Calculated properties

AlGaS3 (space group C2/m) was studied in r2SCAN+rVV10 shifted to the HSE06 gap, where its lowest photon energy with direct absorption coefficient α_dir ≥ 1 μm⁻¹ equals 2.95 eV, its calculated offset of the absorption onset above the band gap equals 0.05 eV, its lowest photon energy with direct absorption coefficient α_dir ≥ 10 μm⁻¹ equals 4.11 eV, its direct optical absorption coefficient α at λ = 589 nm equals 0.00 per μm and its theoretical maximum power conversion efficiency of a 0.5 μm thick solar cell from direct absorption equals 4.2 %.
BiGdO4 (space group C2/c) was studied in r2SCAN meta-GGA, where its Bi 6p PDOS per atom integrated over occupied states equals 1.1, its DOS-weighted average of E − E_VBM over occupied Bi 6p states equals -3.84 eV, its O 2p PDOS per atom integrated over occupied states equals 4.9 and its DOS-weighted average of E − E_VBM over occupied O 2p states equals -1.89 eV.
Within r2SCAN meta-GGA, GaNi4Yb (space group Cmmm) is found to have a density of states at the Fermi level of 1.18 per eV per atom.
C2H6O6Sr (space group P212121) was studied in r2SCAN+rVV10, where its VB1–VB2 splitting equals 0.00 eV.
CaSc (space group P4/nmm) was studied in r2SCAN meta-GGA, where its volume-normalised absorption cross-section of a small spherical particle in water over 400–700 nm equals 43 μm²/μm³ and its volume-normalised absorption cross-section of a small spherical particle in water over 700–1350 nm equals 5.7 μm²/μm³.
Within r2SCAN meta-GGA, BaIn8Mg4 (space group I4/mmm) is found to have a density of states at the Fermi level of 0.38 per eV per atom.
Ag2Ga3Sr (space group Cmcm) was studied in r2SCAN meta-GGA, where its electric field gradient (EFG) V_zz at strontium nuclei equals 2.61 ×10²¹ V/m², its asymmetry parameter of the electric field gradient at Sr equals 0.91, its abs(C_Q) for Sr equals 19.2 MHz, its highest nuclear quadrupole resonance frequency of strontium equals 2.98 MHz, its electric field gradient (EFG) V_zz at silver nuclei equals 3.41 ×10²¹ V/m² and its asymmetry parameter of the electric field gradient at Ag equals 0.73.
β-CeOPZn was studied in r2SCAN meta-GGA, where its calculated change in the smallest direct energy gap per unit volumetric strain equals 2.42 eV, its d ln M/d ln V equals 0.32 and its inverse volume compressibility equals 97.6 GPa.
Zr4VGa3 (space group I4/mcm) was studied in r2SCAN meta-GGA, where its modulus of elasticity in shear equals 60.3 GPa, its modulus of elasticity equals 154 GPa, its transverse contraction ratio equals 0.27, its crystallographic density D_x equals 6.85 g cm⁻³, its inverse volume compressibility equals 112 GPa and its universal elastic anisotropy (A_U) equals 0.52.
C8H6N2S3 (space group P21/c) was studied in r2SCAN+rVV10, where its C 2p PDOS per atom integrated over occupied states equals 2.6, its DOS-weighted average of E − E_VBM over occupied C 2p states equals -5.63 eV, its H 1s PDOS per atom integrated over occupied states equals 0.6, its DOS-weighted average of E − E_VBM over occupied H 1s states equals -7.15 eV, its N 2p PDOS per atom integrated over occupied states equals 3.7 and its DOS-weighted average of E − E_VBM over occupied N 2p states equals -6.53 eV.
Pd3AuSn (space group Cmcm) was studied in r2SCAN meta-GGA, where its cell volume per atom equals 16.9 Å³ per atom.
Au2Ga2La (space group I4/mmm) was studied in r2SCAN meta-GGA, where its density of states at the Fermi level equals 0.48 per eV per atom.
Within r2SCAN meta-GGA, Li3O4Ta (space group Pmn21) is found to have a modulus of elasticity in shear of 31.0 GPa, a modulus of elasticity of 80.0 GPa, a transverse contraction ratio of 0.29, a crystallographic density D_x of 4.94 g cm⁻³, an inverse volume compressibility of 60.2 GPa and a universal elastic anisotropy (A_U) of 1.1.
Within r2SCAN meta-GGA, MgCo4Zn8 (space group I4/mmm) is found to have a volume-normalised absorption cross-section of a small spherical particle in water over 400–700 nm of 15 μm²/μm³ and a volume-normalised absorption cross-section of a small spherical particle in water over 700–1350 nm of 5.6 μm²/μm³.
Au6BaSb4 (space group P-6) was studied in r2SCAN meta-GGA, where its interband contribution to ε_2 at 3 eV equals 14 and its interband contribution to ε_2 at 5 eV equals 5.4.
Fe2MnMo (space group F-43m) was studied in r2SCAN meta-GGA, where its optical dielectric constant (real part, 633 nm) equals 0.98 and its Im(ε) at 633 nm equals 33.
Mg2CoWO6 (space group P21/c) was studied in r2SCAN+U shifted to the HSE06 gap, where its refractive index (589 nm, 15° from c) equals 2.21, its real part of the refractive index at 589 nm with the electric field 19° off the a axis equals 2.30 and its refractive index along the b axis at 589 nm equals 2.30.
Within r2SCAN meta-GGA, Ge2IrRuYb (space group I-4m2) is found to have an optical dielectric constant (real part, 633 nm) of 3.4 and an Im(ε) at 633 nm of 16.
Within r2SCAN meta-GGA, Pt3Ru2V3 (space group Immm) is found to have a bulk modulus B_0 of 234 GPa.
Within r2SCAN+rVV10, AcIF2 (space group P-3m1) is found to have an electron effective mass m* of 0.79 m0.
BaK2SnTe4 (space group I-42m) was studied in r2SCAN+rVV10, where its electron effective mass m* equals 0.41 m0.
Within r2SCAN+rVV10, BCY2 (space group C2/m) is found to have a number of interstitial electrons per formula unit of 0.11.
Within r2SCAN shifted to the HSE06 gap, Am2Zr7O16 (space group R-3) is found to have a long-wavelength index of refraction of 2.46, an electronic part of the relative permittivity (ε_el) of 6.06, a 589 nm refractive index of 2.28, an optical birefringence (λ → ∞) of 0.087, a birefringence (λ = 589 nm) of 0.543 and a lowest photon energy with direct absorption coefficient α_dir ≥ 1 μm⁻¹ of 1.42 eV.
Within HSE06 hybrid DFT, BaF6Tl2Zn (space group R-3) is found to have a calculated smallest valence-to-conduction band separation at the same k-point of 5.40 eV, a calculated E_gap with SO coupling of 5.14 eV and a calculated minimum direct band gap with spin-orbit coupling of 5.23 eV.
Tl3Cd2I7 (space group Pbam) was studied in r2SCAN+rVV10, where its VB1–VB2 splitting equals 0.00 eV.
Bi25FeO39 (space group R3) was studied in r2SCAN+U, where its net magnetization equals 0.08 μB per atom.
Within r2SCAN meta-GGA, BaIn9Ru2 (space group P6/mmm) is found to have an avg. Bader charge (Ba) of 1.30 e, an avg. Bader charge (Ru) of -0.88 e and an avg. Bader charge (In) of 0.05 e.
Within r2SCAN meta-GGA, Cs2Cu3F12Ti (space group P21/c) is found to have a net magnetization of 0.00 μB per atom.
Within r2SCAN+rVV10, Ag4Cl2S (space group P21/m) is found to have a m*_e (∥ layers) of 0.38 m0, a density of states effective mass for electrons of 0.48 m0, a conduction-band effective DOS at 300 K of 8.4e+18 cm⁻³, an energy separation to the next conduction band of 0.72 eV, a m_h* of 1.7 m0 and a m_h* (∥ layers) of 1.2 m0.
NaCu2AmF8 (space group I422) was studied in r2SCAN+U, where its cell volume per atom equals 12.8 Å³ per atom.
Within r2SCAN + SOC, CdMgSe2 (space group P-4m2) is found to have a r2SCAN band gap with spin-orbit coupling of 1.97 eV.
Zn2Zr5 (space group C2/c) was studied in r2SCAN meta-GGA, where its electric field gradient (EFG) V_zz at zinc nuclei equals -2.66 ×10²¹ V/m², its asymmetry parameter of the electric field gradient at Zn equals 0.43, its abs(C_Q) for Zn equals 7.85 MHz and its highest nuclear quadrupole resonance frequency of zinc equals 2.28 MHz.